Calculated properties

tungsten carbide (P6̄m2), suspended 0.85 nm diameter [21̄1̄0]-oriented nanowire, 16 atoms per repeat, as W8C8; r²SCAN (remark: magnetic here, unlike the bulk, perhaps spuriously; functionals differ widely on its moments; its moments gain little, and may vanish with more k-points; another spin state competes); maximum magnetic moment per atomic site: 0.21 Bohr magnetons; algebraically smallest magnetic moment on any atom (largest moment defined as positive): -0.08 Bohr magnetons; sum of local magnetic moments per 16-atom cell: 0.31 Bohr magnetons
vanadium disilicide (P6₂22), freestanding 0.42-nm-thick (0001)-oriented thin film, 2 atomic layers; PBEsol on rescaled r²SCAN geometries; maximum magnetic moment per atomic site: 1.23 Bohr magnetons; algebraically smallest magnetic moment on any atom (largest moment defined as positive): -1.23 Bohr magnetons; sum of local magnetic moments per 6-atom cell: 0.00 Bohr magnetons
ruthenium (P6₃/mmc), freestanding 1.22-nm-thick (112̄0)-oriented thin film, 9 atomic layers; RPBE on rescaled r²SCAN geometries (remark: functionals differ widely on its moments); maximum magnetic moment per atomic site: 0.44 Bohr magnetons; algebraically smallest magnetic moment on any atom (largest moment defined as positive): -0.01 Bohr magnetons; sum of local magnetic moments per 18-atom cell: 1.66 Bohr magnetons
nickel monoaluminide (Pm3̄m), suspended 0.91 nm diameter [100]-oriented nanowire, 16 atoms per repeat, as Al8Ni8; PBEsol on rescaled r²SCAN geometries (remark: functionals differ widely on its moments); maximum magnetic moment per atomic site: 0.00 Bohr magnetons
osmium (P6₃/mmc), freestanding 0.41-nm-thick (112̄0)-oriented thin film, 3 atomic layers; r²SCAN (remark: magnetic here, unlike the bulk, perhaps spuriously; functionals differ widely on its moments; another spin state competes); maximum magnetic moment per atomic site: 0.45 Bohr magnetons; algebraically smallest magnetic moment on any atom (largest moment defined as positive): -0.45 Bohr magnetons; sum of local magnetic moments per 6-atom cell: 0.00 Bohr magnetons
iridium monosilicide (Pnma), suspended 0.74 nm diameter [010]-oriented nanowire, 10 atoms per repeat, as Ir5Si5; PBEsol on rescaled r²SCAN geometries (remark: functionals differ widely on its moments; its moments gain little, and may vanish with more k-points); maximum magnetic moment per atomic site: 0.00 Bohr magnetons
titanium aluminide (P4/mmm), freestanding 0.23-nm-thick (111)-oriented thin film, indices of the four-atom cell, 1 atomic layer; RPBE on rescaled r²SCAN geometries; maximum magnetic moment per atomic site: 1.33 Bohr magnetons; algebraically smallest magnetic moment on any atom (largest moment defined as positive): 0.01 Bohr magnetons; sum of local magnetic moments per 2-atom cell: 1.34 Bohr magnetons
niobium arsenide (I4₁md), freestanding 1.18-nm-thick (001)-oriented thin film, 8 atomic layers, unlike faces with the top one Nb-terminated; RPBE on rescaled r²SCAN geometries; maximum magnetic moment per atomic site: 1.05 Bohr magnetons; algebraically smallest magnetic moment on any atom (largest moment defined as positive): -0.03 Bohr magnetons; sum of local magnetic moments per 8-atom cell: 1.08 Bohr magnetons
rhodium (Fm3̄m), freestanding 1.1-nm-thick (111)-oriented thin film, 5 atomic layers, with 8 H atoms/nm² adsorbed in an ordered layer on the top face; PBEsol on rescaled r²SCAN geometries (remark: functionals differ widely on its moments); maximum magnetic moment per atomic site: 0.00 Bohr magnetons
iridium (Fm3̄m), freestanding 0.19-nm-thick (100)-oriented thin film, 1 atomic layer; PBEsol on rescaled r²SCAN geometries (remark: the relaxation wasn't fully converged; functionals differ widely on its moments); maximum magnetic moment per atomic site: 0.40 Bohr magnetons; sum of local magnetic moments per 1-atom cell: 0.40 Bohr magnetons
Co (P63/mmc), free-standing 0.79 nm thick (0001) film, 4 atomic layers; GGA-PBEsol (remark: a lower magnetic state may have been missed); maximum magnetic moment per atomic site: 1.70 Bohr magnetons; algebraically smallest magnetic moment on any atom (largest moment defined as positive): 1.62 Bohr magnetons; sum of local magnetic moments per 4-atom cell: 6.64 Bohr magnetons
Mo (Im-3m), free-standing 1.1 nm thick (100) film, 7 atomic layers, with 10.1 F atoms/nm² adsorbed in an ordered layer on the top face; PBEsol on rescaled r²SCAN geometries; maximum magnetic moment per atomic site: 0.00 Bohr magnetons
rhodium aluminide (Pm3̄m), freestanding 0.45-nm-thick (100)-oriented thin film, 3 atomic layers, both faces Al-terminated; RPBE on rescaled r²SCAN geometries (remark: the relaxation wasn't fully converged; functionals differ widely on its moments); maximum magnetic moment per atomic site: 0.26 Bohr magnetons; algebraically smallest magnetic moment on any atom (largest moment defined as positive): 0.04 Bohr magnetons; sum of local magnetic moments per 3-atom cell: 0.34 Bohr magnetons
niobium phosphide (I4₁md), suspended 0.42 nm diameter [110]-oriented nanowire, 4 atoms per repeat, as Nb2P2; PBEsol on rescaled r²SCAN geometries (remark: the relaxation wasn't fully converged); maximum magnetic moment per atomic site: 0.94 Bohr magnetons; algebraically smallest magnetic moment on any atom (largest moment defined as positive): -0.68 Bohr magnetons; sum of local magnetic moments per 4-atom cell: 0.26 Bohr magnetons
cobalt aluminide (Pm3̄m), freestanding 1.84-nm-thick (100)-oriented thin film, 13 atomic layers, both faces Al-terminated; r²SCAN on rescaled PBEsol geometries; maximum magnetic moment per atomic site: 0.75 Bohr magnetons; algebraically smallest magnetic moment on any atom (largest moment defined as positive): -0.01 Bohr magnetons; sum of local magnetic moments per 13-atom cell: 2.09 Bohr magnetons
tungsten (Im3̄m), suspended 0.47 nm diameter [111]-oriented nanowire, 3 atoms per repeat; RPBE on rescaled r²SCAN geometries (remark: functionals differ widely on its moments; a lower magnetic state may have been missed); maximum magnetic moment per atomic site: 0.00 Bohr magnetons
ruthenium monosilicide (Pm3̄m), suspended 0.78 nm diameter [110]-oriented nanowire, 16 atoms per repeat, as Ru8Si8; RPBE on rescaled r²SCAN geometries; maximum magnetic moment per atomic site: 0.21 Bohr magnetons; algebraically smallest magnetic moment on any atom (largest moment defined as positive): -0.01 Bohr magnetons; sum of local magnetic moments per 16-atom cell: 1.14 Bohr magnetons
tantalum nitride (P6̄m2), freestanding 1.88-nm-thick (0001)-oriented thin film, 13 atomic layers, both faces Ta-terminated; RPBE on rescaled r²SCAN geometries (remark: functionals differ widely on its moments); maximum magnetic moment per atomic site: 0.00 Bohr magnetons
molybdenum phosphide (P6̄m2), suspended 0.58 nm diameter [21̄1̄0]-oriented nanowire, 6 atoms per repeat, as Mo3P3; PBEsol on rescaled r²SCAN geometries (remark: functionals differ widely on its moments; its moments gain little, and may vanish with more k-points); maximum magnetic moment per atomic site: 0.00 Bohr magnetons
nickel disilicide (Fm3̄m), suspended 0.86 nm diameter [100]-oriented nanowire, 24 atoms per repeat, as Ni8Si16; r²SCAN (remark: magnetic here, unlike the bulk, perhaps spuriously; another spin state competes); maximum magnetic moment per atomic site: 0.03 Bohr magnetons; algebraically smallest magnetic moment on any atom (largest moment defined as positive): 0.00 Bohr magnetons; sum of local magnetic moments per 24-atom cell: 0.22 Bohr magnetons
Ta (Im-3m), free-standing 0.98 nm diameter [111] nanowire, 12 atoms per repeat; r²SCAN (remark: magnetic here, unlike the bulk, perhaps spuriously; functionals differ widely on its moments); maximum magnetic moment per atomic site: 0.27 Bohr magnetons; algebraically smallest magnetic moment on any atom (largest moment defined as positive): -0.03 Bohr magnetons; sum of local magnetic moments per 12-atom cell: 1.50 Bohr magnetons
TiSi (Pnma), free-standing 0.55 nm diameter [001] nanowire, 8 atoms per repeat, as Ti4Si4; r²SCAN (remark: magnetic here, unlike the bulk, perhaps spuriously); maximum magnetic moment per atomic site: 0.82 Bohr magnetons; algebraically smallest magnetic moment on any atom (largest moment defined as positive): -0.09 Bohr magnetons; sum of local magnetic moments per 8-atom cell: 1.77 Bohr magnetons
Cu (Fm-3m), free-standing 0.62 nm thick (111) film, 3 atomic layers, with 9 Cl atoms/nm² adsorbed in an ordered layer on the top face; r²SCAN; maximum magnetic moment per atomic site: 0.00 Bohr magnetons
niobium disilicide (P6₂22), freestanding 0.22-nm-thick (0001)-oriented thin film, 1 atomic layer; PBEsol on rescaled r²SCAN geometries (remark: another spin state competes); maximum magnetic moment per atomic site: 1.14 Bohr magnetons; algebraically smallest magnetic moment on any atom (largest moment defined as positive): 0.00 Bohr magnetons; sum of local magnetic moments per 3-atom cell: 1.14 Bohr magnetons
platinum (Fm3̄m), suspended 0.86 nm diameter [100]-oriented nanowire, 15 atoms per repeat; r²SCAN on rescaled PBEsol geometries; maximum magnetic moment per atomic site: 0.34 Bohr magnetons; algebraically smallest magnetic moment on any atom (largest moment defined as positive): 0.04 Bohr magnetons; sum of local magnetic moments per 15-atom cell: 2.62 Bohr magnetons
molybdenum disilicide (I4/mmm), suspended 0.46 nm diameter [100]-oriented nanowire, 4 atoms per repeat, as Mo2Si2; PBEsol on rescaled r²SCAN geometries (remark: functionals differ widely on its moments); maximum magnetic moment per atomic site: 0.00 Bohr magnetons
cobalt monosilicide (P2₁3), freestanding 0.66-nm-thick (100)-oriented thin film, 12 atomic layers, both faces Co/Si-terminated and cut 1.32 Å above the next Co/Si layer; RPBE on rescaled r²SCAN geometries (remark: functionals differ widely on its moments); maximum magnetic moment per atomic site: 0.80 Bohr magnetons; algebraically smallest magnetic moment on any atom (largest moment defined as positive): -0.01 Bohr magnetons; sum of local magnetic moments per 12-atom cell: 2.48 Bohr magnetons
Mo2N (I41/amd), free-standing 0.57 nm diameter [100] nanowire, 9 atoms per repeat, as Mo6N3; PBEsol on rescaled r²SCAN geometries (remark: partly reconstructed from the ideal cut); maximum magnetic moment per atomic site: 0.20 Bohr magnetons; algebraically smallest magnetic moment on any atom (largest moment defined as positive): -0.04 Bohr magnetons; sum of local magnetic moments per 9-atom cell: 0.58 Bohr magnetons
ruthenium aluminide (Pm3̄m), suspended 1.56 nm diameter [111]-oriented nanowire, 74 atoms per repeat, as Al37Ru37; r²SCAN (remark: magnetic here, unlike the bulk, perhaps spuriously; functionals differ widely on its moments); maximum magnetic moment per atomic site: 0.83 Bohr magnetons; algebraically smallest magnetic moment on any atom (largest moment defined as positive): -0.10 Bohr magnetons; sum of local magnetic moments per 74-atom cell: 9.99 Bohr magnetons
zirconium nitride (Fm3̄m), suspended 0.44 nm diameter [111]-oriented nanowire, 10 atoms per repeat, as Zr5N5; RPBE on rescaled r²SCAN geometries; maximum magnetic moment per atomic site: 0.15 Bohr magnetons; algebraically smallest magnetic moment on any atom (largest moment defined as positive): -0.03 Bohr magnetons; sum of local magnetic moments per 10-atom cell: 0.51 Bohr magnetons
silicon (Fd3̄m), (111) cleavage with He occupying interstitial sites on the fracture plane, 1.95 He per nm² or 1 per 4 primitive cells of the plane, neutral cell, cut between atomic planes 2.36 Å apart; r²SCAN; largest local moment μ_max for a cleavage gap opened by 1.4 Å without relaxation: 0.13 Bohr magnetons; largest local moment μ_max for a cleavage gap opened by 2.2 Å without relaxation: 0.24 Bohr magnetons; maximum local magnetic moment at large rigid separation: 0.26 Bohr magnetons
BN (P63/mmc), cleavage on the (10-10) plane, layered hexagonal structure, cut between atomic planes 1.44 Å apart, with B and N outermost on both sides; r²SCAN+rVV10; largest local moment μ_max for a cleavage gap opened by 1.4 Å without relaxation: 0.32 Bohr magnetons; largest local moment μ_max for a cleavage gap opened by 1.9 Å without relaxation: 0.48 Bohr magnetons; largest local moment μ_max for a cleavage gap opened by 2.6 Å without relaxation: 0.54 Bohr magnetons; largest local moment μ_max for a cleavage gap opened by 3.6 Å without relaxation: 0.54 Bohr magnetons; maximum local magnetic moment at large rigid separation: 0.55 Bohr magnetons